PBEsol run on single Ga adatom on monolayer WSe₂ (remark: the same calculation in r2SCAN+rVV10 missed its lab check on barriers) finished: hopping diffusion barrier E_hop along the lowest-barrier direction = 0.176 eV
r2SCAN+rVV10 run on single H adatom on 1L h-BN (remark: this method missed its lab check on barriers) finished: hopping diffusion barrier E_hop along the lowest-barrier direction = 0.000 eV
r2SCAN+rVV10 run on individual iridium atom adsorbed on the (111) surface of platinum under an equibiaxial compressive strain of 1.5% (remark: not checked against measurements) finished: hopping diffusion barrier E_hop along the lowest-barrier direction = 0.249 eV
RPBE run on single Mo adatom on the Cu_0.75Cr_0.25 top layer of Cu(111) (remark: not checked against measurements; the search for paths was incomplete; functionals disagree on its spin; the added element's arrangement is assumed) finished: hopping diffusion barrier E_hop along the lowest-barrier direction = 0.778 eV, Ea (exchange mechanism, adatom with surface atom) = 1.143 eV
RPBE run on a single S adatom on Mo(211) (remark: the same calculation in r2SCAN+rVV10 missed its lab check on barriers) finished: hopping diffusion barrier E_hop along the lowest-barrier direction = 0.232 eV, hopping diffusion barrier along the second easiest direction = 0.359 eV
HSE06//r2SCAN+rVV10 run on Pd/InAs(110) (single adatom, bare surface) (remark: the same calculation in r2SCAN+rVV10 missed its lab check on barriers; the adatom is metastable, as it's lower once it enters or rearranges the surface; it may sink or react before it hops; it lies within the top layers, so is no ordinary adatom) finished: hopping diffusion barrier E_hop along the lowest-barrier direction = 0.149 eV, hopping diffusion barrier along the second easiest direction = 0.781 eV
r2SCAN+rVV10 run on lone Mn adatom on biaxially stretched single-layer WS₂ (1.5% tensile strain) (remark: this method missed its lab check on barriers; may depend on the cell and k-mesh; functionals disagree on its spin) finished: hopping diffusion barrier E_hop along the lowest-barrier direction = 0.198 eV
RPBE run on individual aluminum atom adsorbed on the (0001) surface of titanium under an equibiaxial compressive strain of 3% (remark: not checked against measurements; probably depends on the cell's size; the clean slab's structure differs between functionals) finished: hopping diffusion barrier E_hop along the lowest-barrier direction = 0.019 eV